Computed values

## amorphous HfO2 layer between (001)-oriented TiN electrodes with an additional 5.2 oxygen atoms per square nanometre, Hf atom (bonded to 5 O at 2.00 to 2.14 Å and 1 F at 2.06 Å; bonded to the added F; 3.1 Å into the amorphous HfO2 from the electrode's outer plane) at interstitial F (2.5 Å into the amorphous HfO2 from the electrode's outer plane) in a stack
r2SCAN ΔSCF results
remark: atoms' shifts narrowly missed their lab check; one small model of the interface; the stack has a lower, rebuilt form; includes a wider rearrangement of the stack; atoms move off their sites; the oxide's binding energies are probably too high
Hf 4f binding energy relative to gas-phase HfF4 (solid referenced to the Fermi level, gas to the vacuum level): -8.90 eV